HSE run on CeHBr2 (P6_3/mmc) finished: calculated least direct gap = 4.11 eV